| compound | space group | system | method | remark | E_f [eV] |
|---|---|---|---|---|---|
| GaBSb₂ | #115 | neutral B self-interstitial, 32-atom cell, from the pure elements | TPSS | doubtful: it includes the strain energy of another functional's geometry | 1.98 |